Simulation summary

Within r²SCAN, β-Ga2O3:Ce (C2/m) with [Ce] = 1.6×10²¹ cm⁻³ (4.17% of the Ga sites) (periodic array of neutral dopants, site beside 6 O, at the undoped r2SCAN lattice, site symmetry m) (remark: not checked against measurements) is found to have a mean NN distance dNN of Ce of 2.290 Å, a distance from Ce to its closest neighboring atom of 2.191 Å, a longest Ce nearest-neighbor bond length of 2.388 Å, a Ce offset from the regular lattice position of 0.30 Å, a magnetic moment per impurity atom of 0.82 μB and a mean radius R1 of the replaced atom's first coordination shell in the dopant-free host of 1.998 Å.
Within r²SCAN, Ce-substituted SnO2 (P42/mnm, 3.12% of the Sn sublattice, dopant concentration 8.6×10²⁰ cm⁻³) (periodic array of neutral dopants, at the undoped r2SCAN lattice, site symmetry mmm) (remark: not checked against measurements) is found to have a mean NN distance dNN of Ce of 2.205 Å, a distance from Ce to its closest neighboring atom of 2.177 Å, a longest Ce nearest-neighbor bond length of 2.219 Å, a Ce offset from the regular lattice position of 0.00 Å and a mean radius R1 of the replaced atom's first coordination shell in the dopant-free host of 2.064 Å.